Te$_6$S$_3$O$_{20}$ (space group Pm) by r²SCAN+D4 => formation enthalpy -1.21 eV atom⁻¹
PrC16Br2 (space group Imma) by r²SCAN+rVV10 => formation enthalpy -0.27 eV atom⁻¹
SbB$_3$Se$_6$ (space group P$\bar{1}$) by r²SCAN+rVV10 => formation enthalpy -0.16 eV atom⁻¹
Cs$_3$GaNb$_4$W$_4$O$_{24}$ (space group P1) by r²SCAN+U => formation enthalpy -2.55 eV atom⁻¹
MgSnF6 (space group R-3) by r2SCAN => formation enthalpy -3.17 eV atom⁻¹
RbCu2VSeS3 (space group Ama2) by r2SCAN => formation enthalpy -0.95 eV atom⁻¹
Ca$_2$PdSn(SO$_4$)$_6$ (space group R3) by r²SCANh => formation enthalpy -1.65 eV atom⁻¹
Mg3Si4O10Cl2 (space group C2/m) by r²SCAN+U+rVV10 => formation enthalpy -2.96 eV atom⁻¹
TaCoGe (space group Pnma) by r2SCAN => formation enthalpy -0.36 eV atom⁻¹
MnGa (space group Pnma) by r2SCAN => formation enthalpy -0.18 eV atom⁻¹
Ba8GeMo7O32 (space group P2) by r²SCAN+U => formation enthalpy -2.55 eV atom⁻¹
YNb2Pd9 (space group I4/mmm) by r2SCAN => formation enthalpy -0.56 eV atom⁻¹